Simulation summary

Crystal & Space group & System & Theory & Result \\
\hline
beta-yttrium disilicate & - & [010] axis strained uniaxially by +1% & DFT (PBE) & min. optical phonon freq. at Γ (imag. as negative) 109.1 cm-1 \\
Mn7BaO12 & Im-3, no. 204 & - & PBE+U & volume per atom 10.9 A^3/atom \\